Simulation summary

| formula | case | method | remark | result |
|---|---|---|---|---|
| W (110), bare | reaction HfCl4 → HfCl3* + Cl* at a full inhibitor layer of bis(dimethylamino)dimethylsilane (bound by SiMe2(NMe2)2 → SiC4H12N* + C2H6N*; 1.3 per nm²), less one molecule per cell,, 1.48 nm² cell | rev-vdW-DF2//r²SCAN+rVV10 | not checked against measurements | E$_{TS}$ relative to the separated reactants -2.39 eV; barrier height measured from the adsorbed state 0.19 eV; transition-state destabilization by the inhibitor (positive if raised), inhibited minus uninhibited surface at their respective best sites 0.23 eV; final-state energy with products adsorbed, relative to reactants at infinite separation -2.49 eV |
| amorphous SiO$_2$ surface with an OH density of 4.1 nm⁻² | reaction O-[C4H12NSi]* + HfCp(OMe)3 → O-Hf(C5H5)(OMe)2* + [C4H12NSi]OMe (HfCp(OMe)3 = (cyclopentadienyl)trimethoxohafnium) at a full inhibitor layer of bis(dimethylamino)dimethylsilane (bound by SiMe2(NMe2)2 + H* → SiC4H12N* + C2H7N; 2.1 per nm²), less one molecule per cell,, 1.45 nm² cell | ωB97M-V//r²SCAN+rVV10 | not checked against measurements; from a constrained structure, not a true saddle; one patch of a glass that a learned potential made; the reference layer relaxed to a lower form; the slab has a lower form | E$_{TS}$ relative to the separated reactants 0.38 eV; barrier height measured from the adsorbed state 1.35 eV |
| Ru (0001), bare | reaction HfCp(NMe2)3 → Hf(C5H5)(NMe2)2* + NMe2* (HfCp(NMe2)3 = (cyclopentadienyl)tris(dimethylamido)hafnium) at a full inhibitor layer of thiophene (bound by thiophene → C4H4S*; 2.5 per nm²), 1.57 nm² cell | r²SCAN+rVV10 | not checked against measurements | E$_{TS}$ relative to the separated reactants 1.26 eV; barrier height measured from the adsorbed state 2.27 eV; transition-state destabilization by the inhibitor (positive if raised), inhibited minus uninhibited surface at their respective best sites 3.75 eV; final-state energy with products adsorbed, relative to reactants at infinite separation 0.66 eV |
| bare Cu(111) | reaction [C5H7O2]* + Ta(NMe2)5 → NMe2* + [C5H7O2]Ta(NMe2)4* (Ta(NMe2)5 = pentakis(dimethylamido)tantalum) at a full inhibitor layer of acetylacetone (enol) (bound by Hacac → C5H7O2* + ½ H2; 2.7 per nm²), 1.48 nm² cell | optB88-vdW//r²SCAN+rVV10 | not checked against measurements; from a constrained structure, not a true saddle | E$_{TS}$ relative to the separated reactants 0.62 eV; barrier height measured from the adsorbed state 1.50 eV |
| amorphous Al$_2$O$_3$ surface with an OH density of 7.2 nm⁻² | reaction O-H* + MoOF4 → O-MoOF3* + HF at a full inhibitor layer of (dimethylamino)trimethylsilane (bound by SiMe3(NMe2) + H* → SiC3H9* + C2H7N; 2.7 per nm²), less one molecule per cell,, 1.11 nm² cell | r²SCAN+rVV10 | not checked against measurements; one patch of a glass that a learned potential made; the slab has a lower form | E$_{TS}$ relative to the separated reactants -0.76 eV; barrier height measured from the adsorbed state 0.73 eV; transition-state destabilization by the inhibitor (positive if raised), inhibited minus uninhibited surface at their respective best sites 0.57 eV; final-state energy with products adsorbed, relative to reactants at infinite separation -2.00 eV; ΔE, separated reactants → separated products -0.91 eV |
| clean TiN(100) surface | reaction Mo(NMe2)4 → C8H23MoN4* + H* (by C-H scission, on the surface's metal atoms; Mo(NMe2)4 = tetrakis(dimethylamido)molybdenum) at a full inhibitor layer of butanethiol (bound by BuSH → C4H9S* + ½ H2; 5.6 per nm²), less one molecule per cell,, 1.78 nm² cell | optB88-vdW//r²SCAN+rVV10 | not checked against measurements; from a constrained structure, not a true saddle; the inhibitors move aside, over an unknown barrier; the reference layer relaxed to a lower form | E$_{TS}$ relative to the separated reactants 3.13 eV; transition-state destabilization by the inhibitor (positive if raised), inhibited minus uninhibited surface at their respective best sites 5.80 eV |
| a-Si$_3$N$_4$ surface bearing 4.3 NH$_2$ groups and 4.3 NH groups per nm² | reaction N-[C2H6ClSi]* + HfCl4 → N-HfCl3* + [C2H6ClSi]Cl at a full inhibitor layer of dichlorodimethylsilane (bound by SiMe2Cl2 + H* → SiC2H6Cl* + HCl; 2.6 per nm²), less one molecule per cell,, 1.16 nm² cell | HSE06-D3(BJ)//r²SCAN+rVV10 | not checked against measurements; an unconfirmed saddle; its edge-sharing tetrahedra may be unusually reactive; one patch of a glass that a learned potential made; the slab has a lower form | E$_{TS}$ relative to the separated reactants 1.57 eV; barrier height measured from the adsorbed state 3.50 eV |
| amorphous Ta$_2$O$_5$ surface with an OH density of 4.7 nm⁻² | reaction O-H* + Ru(tmm)(CO)3 → O-Ru(CO)3(tmm·H)* (Ru(tmm)(CO)3 = tricarbonyl(trimethylenemethane)ruthenium) at a full inhibitor layer of butanethiol (bound by BuSH + OH* → C4H9S* + H2O; 3.1 per nm²), 1.27 nm² cell | rev-vdW-DF2//r²SCAN+rVV10 | not checked against measurements; one patch of a glass that a learned potential made; the slab has a lower form | E$_{TS}$ relative to the separated reactants 1.08 eV; barrier height measured from the adsorbed state 1.63 eV; transition-state destabilization by the inhibitor (positive if raised), inhibited minus uninhibited surface at their respective best sites 0.74 eV; final-state energy with products adsorbed, relative to reactants at infinite separation -0.33 eV |